DFT results

With r²SCAN+rVV10//rev-vdW-DF2, we obtain for the dissociation of adsorbed CH2CH2N(CH2)CH2 into adsorbed CH2CH2NCH2 and CH2 on the Al-terminated Ni2Al3(10-11) surface (remark: not checked against measurements) a reaction energy (each species adsorbed separately) of -0.57 eV.
Calculations on a Zn atom (bonded to 4 O; 2.54 Å from the defect) at interstitial H (charge -1; as a hydroxyl; nearest metals Zn at 2.4 Å, Zn at 2.5 Å, Zn at 2.7 Å, Zn at 2.8 Å and In at 2.8 Å) in a-InZnO (In:Zn = 1:5) with DFT-r2SCAN (remark: such values missed their lab check; a learned potential made the glass; it may ionize in a larger cell; metals trap two of the electrons, and in HSE06 such forms are almost never as stable as charge +1; includes a lasting rearrangement of the glass) yield a quadrupole coupling C_Q of ⁶⁷Zn of 32.7 MHz and a field-gradient asymmetry η of 0.20.
With r²SCAN+rVV10, we obtain for an S vacancy with added H near the interface of amorphous HfO2 on monolayer WS2 (1.5 Å from interface 1 in monolayer WS2) (remark: one site in one model; the passivant doesn't stay bonded at the defect; its depth differs with its charge; not checked against measurements) a binding energy (positive if bound) relative to interstitial H 0.4 Å into the monolayer WS2 (Fermi level at the VBM of monolayer WS2) of 0.11 eV, a binding energy (positive if bound) relative to interstitial H 0.4 Å into the monolayer WS2 (Fermi level at mid-gap of monolayer WS2) of 0.11 eV and a binding energy (positive if bound) relative to interstitial H 0.4 Å into the monolayer WS2 (Fermi level at the CBM of monolayer WS2) of 0.33 eV.
Calculations on an H atom (neighbours In at 1.78 Å (which has 4 O), In at 2.12 Å (4 O), Zn at 2.19 Å (4 O); nearest O at 2.26 and 2.66 Å) at an O vacancy with one H 2.5 Å away (charge 0; as H on metal; the missing O was bonded to 1 In, 1 Ga and 2 Zn; the metals nearest to the vacant site are Ga at 1.8 Å, Zn at 2.1 Å, In at 2.4 Å, Zn at 2.5 Å and Ga at 3.3 Å) in amorphous In-Ga-Zn oxide (In:Ga:Zn = 1:1:4) with DFT-r2SCAN (remark: a learned potential made the glass; this form is never the stable one in HSE06) yield a net s spin on the atom (in its PAW sphere) of 0.010 electrons.